Simulation summary

At the r2SCAN+U level, triclinic W2NiMgO8 in P1 (at 600 K) shows a frequency at which the normalised accumulated lattice thermal conductivity for 100 nm crystallites reaches 50% of 68 1/cm and a frequency at which the normalised accumulated lattice thermal conductivity for 100 nm crystallites reaches 90% of 308 1/cm.
At the r²SCAN level, AlCmO3 in R-3c (at 600 K) shows a frequency at which the normalised accumulated lattice thermal conductivity for 100 nm crystallites reaches 50% of 252 1/cm and a frequency at which the normalised accumulated lattice thermal conductivity for 100 nm crystallites reaches 90% of 568 1/cm.